Pt8Te(001) surface [I4/mmm], thickness t = 5.9 Å | DFT (r2SCAN) | vacuum work function: 5.4 eV
CaAuZn3 [Cmcm] | DFT (r2SCAN) | heat of formation: -0.4 eV atom⁻¹
ScAuSnS2Se [Cmcm], Se-site As, site fraction 1/6 | MS-PBEl (remark: doubtful) | total magnetic moment per cell: 0.246 μB | largest atomic spin magnetic moment: 0.039 μB
Ac4Cd4AsP3O4 [I4mm] | SevenNet-0 (machine-learned potential) | polycrystalline transverse sound velocity: 1.989 km/s | Debye temperature Θ_D from the average sound velocity: 237.9 K